Simulation summary

Li2GeSeS2 in Cc / PET-MAD-S 1.6 (machine-learned potential) / V/N 21.4 Å³/atom
ordered In0.75Ga0.25Te in P3m1, no. 156 / r2SCAN+D3(BJ) / lattice parameter a 4.253 angstrom / lattice constant c 17.60 angstrom
Ti4Al2CN in P-3m1, neutral C-on-N antisite, 32-atom cell / GGA-PBE / electronic DOS in a window of about ±0.4 eV centered on the Fermi energy 0.429 states/eV per atom
AsSbSe2Te in R3m, no. 160 / PBE+D3 (remark: doubtful: it includes the strain energy of another functional's geometry) / ΔH_f -0.11 eV atom⁻¹
monoclinic hafnia, neutral O monovacancy (VO) (4-fold site), 24-atom cell, Hf-rich growth conditions / GGA-PBE / formation enthalpy 1.00 eV
δ′-niobium mononitride (11-20) surface, t_film = 4.5 Å / GGA-PBE / average nearest-neighbor distance 2.038 angstrom / z_max − z_min of the slab's atomic positions 2.931 angstrom / shortest interatomic contact 2.005 angstrom
ordered GaSe0.5S0.5 in P63mc, no. 186, isolated sheet, 1 ML / PBE+D3(BJ) / ΔH_f -0.59 eV atom⁻¹
LiPdAl2 in Fm-3m, no. 225, Ag dopant on a Li site (AgLi), 1/8 substitution / GGA-PBEsol / electronic DOS in a window of about ±0.4 eV centered on the Fermi energy 0.214 states/eV per atom
Zn3STe2 (100) surface in I-4m2, no. 119, t_film = 6.3 Å / GGA-PBEsol / calculated band gap 1.34 eV
2H-WTe2 in P63/mmc, sheet, 3 layers / HSE06@PBE / calculated E_g (direct) 1.559 eV
ordered CdTe0.5Se0.5 in P-4m2, no. 115 / WC (remark: doubtful: it includes the strain energy of another functional's geometry) / ΔE_mix vs. F-43m CdTe and F-43m CdSe 13.85 meV per atom
ordered PtGe0.125Si0.875 in Pm, no. 6 / GGA-PBEsol / electronic DOS in a window of about ±0.4 eV centered on the Fermi energy 0.250 states/eV per atom